Computed values

Co in Fm3̄m, #225, unsupported 1.2-nm-thick nanosheet with (111) faces, made, 6 ML thick
functional: RPBE on rescaled PBEsol geometries
remark: not checked against measurements
excess energy over the bulk crystal (0 K): 0.206 eV/atom
excess energy per nominal surface area (0 K): 1.82 J/m²

substitutional Sb on the Mo site in freestanding 2H-MoS₂ monolayer
functional: r2SCAN+rVV10
remark: such values missed their lab check
transition level above valence band (+1/0): 0.02 eV
transition level below conduction band (+1/0): 1.75 eV
transition level relative to the vacuum level (+1/0): -6.14 eV
transition level above valence band (0/-1): 0.86 eV
transition level below conduction band (0/-1): 0.91 eV
transition level relative to the vacuum level (0/-1): -5.30 eV

Gd(Zr) substitutional point defect at the 180° domain wall with (010) wall plane in FE orthorhombic Pca2_1 ZrO₂, wall without tetragonal-mode reversal or polar-layer shift, one q = -1 defect per 54 Å² of wall, located at (0, 0, 0) in the non-polar parent cell
functional: HSE06 on r2SCAN+rVV10 geometries
remark: not checked against measurements; the wall slides freely from some places; uncorrected for its images' field, which can attract the wall
binding energy to the wall (positive if they attract): 0.181 eV

aqueous cleavage of the Si-O bond of C6H18O3Si3 (SMILES C[Si]1(C)O[Si](C)(C)[O:2][Si:1](C)(C)O1, between its mapped atoms) by acid hydrolysis with H3O⁺, 3 extra explicit H2O, [etchant] = 1 M, associative pathway
functional: ωB97M-V/SMD//B3LYP-D4
remark: this method missed its lab check; probably too high, as the hydronium must stay beside the bond
gas-phase electronic part of the Gibbs energy barrier at 25 °C: -18.4 kJ/mol
continuum solvation part of the Gibbs energy barrier at 25 °C: 45.5 kJ/mol
zero-point part of the Gibbs energy barrier at 25 °C: 7.8 kJ/mol
thermal enthalpy part of the Gibbs energy barrier at 25 °C: 0.1 kJ/mol
entropic (-TΔS) part of the Gibbs energy barrier at 25 °C: 55.7 kJ/mol

amorphous In-Ga-Zn oxide (In:Ga:Zn = 5:1:3), O atom (neighbours Ga at 1.90 Å (which has 5 O), Zn at 2.00 Å (4 O), In at 2.22 Å (5 O), In at 2.30 Å (5 O)), defect-free, quenched sample 3, 1 eV broadening, energy scale calibrated to ZnO's measured peak
functional: LAK with a full core hole on r2SCAN geometries
remark: such values missed their lab check; a learned potential made the glass
onset of the O K-edge absorption (where the cross-section reaches 0.25 Mb): 532.46 eV
centroid of the O K-edge absorption (over 528 to 548 eV): 538.17 eV
peak energy of the O K-edge absorption (1st of 2 peaks): 534.4 eV
peak energy of the O K-edge absorption (2nd of 2 peaks): 538.5 eV

amorphous SiO₂ surface with 4.1 OH groups per nm², band of the antisymmetric C-H stretch of CH3 bonded to Si (4 modes per cell) at the reacting site after the step O-H* + SiMe3Cl → O-SiMe2Cl* + CH4, A_cell = 1.5 nm²
functional: DFT-PBEsol
remark: such values missed their lab check in r2SCAN+rVV10; one small patch, and a learned potential made the glass; the product may have lower forms
harmonic wavenumber (intensity-weighted mean): 3048 cm-1

β-Si₃N₄, defect pair of a nitrogen vacancy and germanium on the silicon site, charge -2, spin 1/2, on the N site with 3 Si at a mean 1.74 Å, about Cs symmetry, nucleus: N with 3 Si at 1.73 to 1.74 Å, 3.52 Å from the atom with the most spin, mean of 2 alike
functional: DFT-HSE06
principal ¹⁴N hyperfine value (smallest in size): 1.10 MHz
principal ¹⁴N hyperfine value (middle in size): 1.14 MHz
principal ¹⁴N hyperfine value (largest in size): 2.31 MHz
core-polarization part of the isotropic ¹⁴N hyperfine coupling: -0.29 MHz

gas-phase dissociation HfCl4(PMe3) → HfCl4 + PMe3
functional: B2GP-PLYP-D3(BJ)//ωB97X-D3(BJ)
remark: not checked against measurements
bond dissociation energy at 0 K: 1.20 eV

SiO₂/Al₀.₂₅Ga₀.₇₅N structure with polar interfaces, model's only Al atom bonded to three N in the Al0.25Ga0.75N in a stack
functional: PBEsol on HSE06 geometries
remark: atoms' shifts narrowly missed their lab check; one small model of the interface; the frozen core made Al's shifts 12% off in test molecules
initial-state Al 2p binding-energy shift (relative to the mean line inside the Al0.25Ga0.75N): 0.49 eV

m-ZrO₂ (110) slab in vacuum (P21/c, 8 cation layers), 39 Å² surface cell, 2 H₂O added to each of the top and bottom faces
functional: r2SCAN+rVV10
remark: not checked against measurements
mean bond length of H2O bound to 1 cation (at the surface): 2.27 Å
mean Bader charge of H2O bound to 1 cation (at the surface): 0.01 e

gaseous Al(CH3CH(CH2)CH3)2I, 10 Pa in 100 Pa of N2
functional: unimolecular rate theory on PBE0-D3(BJ)
remark: the same calculation in ωB97M-V missed its lab check on main-group rates
log10 of the total one-step unimolecular decomposition rate in s⁻¹ (100 °C): -1.8
log10 of the total one-step unimolecular decomposition rate in s⁻¹ (200 °C): 1.3
log10 of the total one-step unimolecular decomposition rate in s⁻¹ (300 °C): 3.4
log10 of the total one-step unimolecular decomposition rate in s⁻¹ (400 °C): 4.9
temperature at which the total one-step unimolecular decomposition rate reaches 0.01 s⁻¹: 95 °C

unpassivated, adsorbate-free Si(001) surface, 2×1, reaction Ga (second layer) + Si (top layer) → Ga (top layer) + Si (second layer) (direct exchange between the top two layers; the two bonded atoms swap places directly, with no adatom or vacancy to help), lateral cell area of 2.36 nm²
functional: r2SCAN+rVV10
remark: not checked against measurements; a bare dimer is flat rather than buckled in some state
reaction energy: -0.57 eV
reaction energy (to the product, at the best site found): -0.66 eV

gaseous (tert-butylimido)tris(diethylamido)niobium (Nb(NtBu)(NEt2)3), C atom (bonded to N and 3 C), isolated-molecule calculation
functional: HSE06 ΔSCF on r2SCAN+rVV10 geometries
remark: its lab check passed, but lacked some of these elements
core-level C 1s binding energy (from the vacuum level, calibrated to one measured line): 290.91 eV
core-level C 1s binding-energy shift (relative to C bonded to 4 H in gaseous CH4): 0.07 eV

gaseous GaMe2(OtBu), name: (tert-butoxo)dimethylgallium
functional: ωB97M-V//ωB97X-D3(BJ)
remark: the ion is at best metastable
Ga 4p share of the extra electron's orbital in the relaxed anion: 43 %
Ga 4s share of the extra electron's orbital in the relaxed anion: 19 %
C 2p share of the extra electron's orbital in the relaxed anion: 10 %
H 1s share of the extra electron's orbital in the relaxed anion: 6 %
O 2p share of the extra electron's orbital in the relaxed anion: 6 %
C 2s share of the extra electron's orbital in the relaxed anion: 4 %

aqueous conversion of [Cu(C2H3N3)2(H2O)3]²⁺ (square pyramidal, doublet, ligand bound by 2 ring N, protonated at ring N ×2) to [Cu(C2H3N3)2(H2O)4]²⁺ (octahedral, doublet, ligand bound by 2 ring N, protonated at ring N ×2), balanced by liquid water; ligand, in any protonation state: 1,2,4-triazole
functional: r2SCAN-D4/SMD//B3LYP-D4 with no outer waters
remark: not checked against measurements
standard Gibbs energy change at 25 °C: 6.9 kJ/mol

gas-phase ion-pair dissociation e⁻ + CH₂=CHCN → CH₂CCN⁺ + H⁻ + e⁻, parent molecule: acrylonitrile
functional: CCSD(T)//ωB97X-D3(BJ)
remark: not checked against measurements
thermochemical threshold energy at 0 K: 13.11 eV